DFT results

[MS-PBEl] KLu₂F₇ (Cmmm): E_f = -3.73 eV/atom
[r2SCAN+D3(BJ)] Cs2PbCl3I (I4mm) (remark: doubtful: it includes the strain energy of another functional's geometry): E_f = -1.87 eV/atom
[PBEsol] ZrCu4Sn (F-43m): E_f = -0.10 eV/atom
[SevenNet-l3i5 (machine-learned potential)] Si₃Ge₂C (Imm2) (remark: doubtful: it relaxed to a cell whose proportions differ from the given one's by over 8%): E_f = 0.09 eV/atom
[vdW-DF3-opt1] LaAl₂In₃Te₆ (Cm) (remark: doubtful: it includes the strain energy of another functional's geometry): E_f = -0.51 eV/atom
[WC] Hf₂ZrWN₄ (P3m1) (remark: doubtful: it includes the strain energy of another functional's geometry): E_f = -1.40 eV/atom
[mBEEF] Ti₂MoRu (Fm3̄m): E_f = -0.44 eV/atom
[MACE-MPA-0 (machine-learned potential)] CrIr₂ (C2/m): E_f = -0.14 eV/atom